Calculated properties

According to CHGNet 0.3.0 (machine-learned potential), rhombohedral MnHfF<sub>6</sub> (R-3) has a bulk modulus of 20 GPa.

At the DFT-PBEsol level, monoclinic GaAlSTe<sub>2</sub> (Cc) shows a bulk modulus of 26 GPa.

At the DFT-PBEsol level, In3Se2S2 (C2/m) shows a bulk modulus of 46 GPa.

According to PET-OMAD-S (machine-learned potential), Li2AgPSe4 (I-42m) has a bulk modulus of 35 GPa.

At the PET-OMAD-S (machine-learned potential) level, WPd2Pt6 (Immm) shows a bulk modulus of 253 GPa.

At the MACE-MPA-0 (machine-learned potential) level, orthorhombic TiTaNi<sub>2</sub>AlSi<sub>3</sub> (Pmm2) shows a bulk modulus of 163 GPa.

At the rVV10 level, Mo2SSeTe2 (Cm) shows a bulk modulus of 46 GPa.

According to DFT-PBEsol, monoclinic La2In2Zn2TeSe5 (Pm) has a bulk modulus of 25 GPa.